Simulation summary

1. orthorhombic ScOCl (scandium oxychloride) [#59]: HSE06+D3 (remark: doubtful) mh* (harmonic average over directions) 0.915 mₑ